{"formula": "GeSi2N4", "sg": "Cc", "case": "neutral Si-on-Ge antisite, 28-atom cell", "xc": "PBE", "calculated widest band gap in the vicinity of the Fermi level [eV]": 3.480, "calculated highest occupied to lowest unoccupied eigenvalue gap [eV]": 3.480}
{"formula": "GeBiSb3Te7", "sg": "P3m1, no. 156", "xc": "PBEsol0", "calculated widest band gap in the vicinity of the Fermi level [eV]": 1.231, "calculated highest occupied to lowest unoccupied eigenvalue gap [eV]": 1.231}
{"formula": "willemite-II silicon nitride", "case": "point defect Ga(Si), 1 out of 12", "xc": "PBE", "calculated widest band gap in the vicinity of the Fermi level [eV]": 3.877, "calculated highest occupied to lowest unoccupied eigenvalue gap [eV]": 0.000, "experiment": "undoped Si3N4 (amorphous): band gap = 5.0 eV (approximate value)"}
{"formula": "Ba2ZrPbO6", "sg": "I4/m, no. 87", "case": "point defect N(O) (4-fold site), 16.7% N substitution", "xc": "HSE06", "remark": "doubtful", "calculated widest band gap in the vicinity of the Fermi level [eV]": 0.865}